Simulation summary

monoclinic RuGaLi4O6 (space group C2)
functional: r²SCAN
average spin moment ms per Ru site including the moments it induces: 3 Bohr magnetons

TlCeS2 (space group R-3m)
functional: r²SCAN+rVV10
saturation magnetisation μ_0M_s: 0.10 T

Sc3Cu4Sn2 (space group P-62m)
functional: r²SCAN
remark: metallic, and in good metals electrons carry most of the heat
K/G: 1.99
compressional wave velocity: 5.01 km/s
transverse acoustic velocity: 2.75 km/s
mean sound velocity vm: 3.06 km/s
Debye temperature θD: 349 K
minimum phonon thermal conductivity: 0.86 W/m-K

Pt2CrAl (space group P4/mmm)
functional: r²SCAN
bare intraband plasma frequency ħω_p: 1.75 eV
energy of the lowest-lying plasmon: 16.07 eV
localized surface plasmon resonance quality factor −ε1/ε2 at 633 nm: 0.01
total solar absorptance of an opaque surface: 40 %
luminous transmittance of a 10 nm thick film: 16 %
width of the photon-energy range with hyperbolic dispersion: 0.00 eV